Computed values

| formula | symmetry | system | functional | remark | C_Q(⁹⁹Tc) [MHz] |
|---|---|---|---|---|---|
| zinc-blende GaP | F-43m | Tc on Ga's site, charge -1, spin 1/2, about C3v symmetry, nucleus: Tc with 4 P at 2.29 to 2.33 Å, part of the defect and with the most spin | DD-PBE0 on HSE06 geometries | not checked against measurements | 40.2 |
| α-quartz SiO2 | No. 154 | Tc_Si center, charge 0, spin 1/2, about C2 symmetry, nucleus: Tc with 4 O at 1.85 to 1.86 Å, part of the defect and with the most spin | PBEsol on HSE06 geometries | not checked against measurements; the ground state is unsure | -9.97 |
| monoclinic ZrO2 | - | Tc_Zr center, charge 0, spin 3/2, about C1 symmetry, nucleus: Tc with 6 O at 1.94 to 2.16 Å, part of the defect and with the most spin | PBEsol on HSE06 geometries | not checked against measurements | -10.0 |